Simulation summary

When the reaction Cl* + H* → HCl(g) (recombinative desorption) at facing atoms of two dimer rows (Ge-Cl and Ge-H) on otherwise uncovered silicon (001) surface with 2×1 periodicity (2.36 nm² cell) is calculated with r²SCAN+rVV10 (remark: this method missed its lab check on barriers; a state with two lone dangling bonds may have a lower, spin-polarized form), the Ea is 1.50 eV, the reverse reaction barrier relative to the adsorbed product state is 0.09 eV and the overall energy barrier including desorption (largest rise from any state to a later one) is 1.81 eV. When the reaction Si2H6(g) → Si2H5* + H* (dissociative adsorption) at neighbouring atoms of two dimers in one row (bare Si and bare Si) on clean Si(001)-(2×1) (2.36 nm² cell) is calculated with HSE06-D3(BJ)//r²SCAN+rVV10 (remark: r2SCAN+rVV10 missed its lab check on barriers), the Ea (relative to the adsorbed state) is 0.21 eV, the saddle-point energy relative to the separated reactants is -0.62 eV, the barrier for the reverse reaction is 1.69 eV and the effective energy barrier (largest climb from any state to any later state on the path) is 0.21 eV.